Calculated properties

formula; symmetry; case; method; remark; ΔEf [eV]
CoAl6Ge2; P31m, no. 157; neutral germanium monovacancy, 27-atom host supercell, chemical potentials taken from the elemental phases; PET-OMAD-S (machine-learned potential); -; 1.2
ordered Cs0.5K0.5MgSb; P4mm, no. 99; neutral antimony monovacancy (site 2 of 2), 24-atom host supercell, chemical potentials taken from the elemental phases; PBEsol+D3(BJ); doubtful: it includes the strain energy of another functional's geometry; 3.5
Ta4IrC2; P21/m, no. 11; neutral tantalum monovacancy (15-fold site), 28-atom host supercell, chemical potentials taken from the elemental phases; PET-OMat-S (machine-learned potential); -; 3.4
NbRhNi4; F-43m; neutral Ni vacancy, 24-atom cell, from the pure elements; DFT-PBEsol; -; 1.6
SrCa2ZnN; P4/mmm, no. 123; neutral native nitrogen interstitial, 30-atom host supercell, chemical potentials taken from the elemental phases; DFT-r2SCAN; -; -1.4
SrIr2Si2; I4/mmm; neutral Ir-on-Si antisite, 45-atom cell, from the pure elements; PET-OMat-S (machine-learned potential); -; 2.0
As5Te7I; P1, no. 1; neutral antisite iodine on the tellurium sublattice (site 3 of 7), 26-atom host supercell, chemical potentials taken from the elemental phases; DFT (LDA); doubtful: it includes the strain energy of another functional's geometry; -0.4
NaAg2SbBr6; R3, no. 146; neutral bromine monovacancy (site 1 of 2), 30-atom host supercell, chemical potentials taken from the elemental phases; DFT-PBEsol; -; 2.5
ordered Ge0.6Si0.4; I41/amd, no. 141; neutral hydrogen at an interstitial site, Si-rich limit, 30-atom supercell; rSCAN; doubtful: it includes the strain energy of another functional's geometry; 1.7
ordered CaMg0.5Zn0.5Bi2; I-4m2, no. 119; neutral calcium monovacancy, 32-atom host supercell, chemical potentials taken from the elemental phases; r2SCAN+rVV10; -; 2.8
ordered Hg0.5Zn0.5Se0.5Te0.5; P1, no. 1; neutral zinc monovacancy (next to 2 Se and 2 Te), 32-atom host supercell, chemical potentials taken from the elemental phases; r2SCAN+SOC; doubtful: it includes the strain energy of another functional's geometry; 2.6
KCu2TaSe4; Pm; neutral Ar interstitial, 32-atom cell, from the pure elements; r2SCAN+rVV10; -; 1.1
Hf3Sn2S2Se8; P-3m1, no. 164; neutral selenium monovacancy (site 4 of 4), 45-atom host supercell, chemical potentials taken from the elemental phases; r2SCAN+D3(BJ); -; 4.0
Ti5Nb2Au; I4/mmm, no. 139; neutral titanium monovacancy (next to 2 Au, 4 Nb and 2 Ti), 32-atom host supercell, chemical potentials taken from the elemental phases; PET-OMAD-S (machine-learned potential); -; 1.9
Ba2SrZn; P4/mmm; neutral Zn interstitial, 32-atom cell, from the pure elements; PET-OMat-S (machine-learned potential); -; -0.1
CrIn2Se4; Imma, no. 74; neutral antisite indium on the chromium sublattice, 28-atom host supercell, chemical potentials taken from the elemental phases; DFT-r2SCAN; -; 0.7
ordered In0.75Al0.25As0.5Sb0.5; P1, no. 1; neutral arsenic monovacancy (next to 2 Al and 2 In), 32-atom host supercell, chemical potentials taken from the elemental phases; r2SCAN+SOC; doubtful: it includes the strain energy of another functional's geometry; 3.1
ordered ZrW0.5Mo1.5; R-3m, no. 166; neutral antisite tungsten on the molybdenum sublattice, 24-atom host supercell, chemical potentials taken from the elemental phases; DFT-PBEsol; -; 0.0
Pb4SnSeTe4; I4mm; neutral Pb vacancy (site 4 of 4), 30-atom cell, from the pure elements; DFT-HSE06; doubtful: it includes the strain energy of another functional's geometry; 2.1
InGa6P2As5; Imm2, no. 44; neutral arsenic monovacancy (site 1 of 5), 28-atom host supercell, chemical potentials taken from the elemental phases; DFT-PBEsol; -; 2.3
ordered Sn0.25Ge0.75S0.5Se0.5; R3m, no. 160; neutral antisite tin on the germanium sublattice (site 3 of 3), 32-atom host supercell, chemical potentials taken from the elemental phases; DFT-PBEsol; -; -0.2
Mg3Y3CuZnGa; P3, no. 143; neutral magnesium monovacancy, 27-atom host supercell, chemical potentials taken from the elemental phases; DFT-PBEsol; -; 1.8
Mg4Bi3; I-43d, no. 220; neutral carbon at an interstitial site, Bi-rich limit, 28-atom supercell; DFT (LDA); doubtful: it includes the strain energy of another functional's geometry; 2.4
Pd6InSb; P4/mmm, no. 123; neutral antimony monovacancy, 32-atom host supercell, chemical potentials taken from the elemental phases; SCAN+rVV10; doubtful: it includes the strain energy of another functional's geometry; 3.8